Simulation summary

orthorhombic ZnSiN2, Mn substituting for Si, 1 in 8 by M05 -> theoretical widest gap in the density of states around E_F 2.612 eV, theoretical HOMO-LUMO energy gap ΔE_HL 2.612 eV, total magnetic moment per cell 3 Bohr magnetons, largest local spin magnetic moment μ_spin 2.967 Bohr magnetons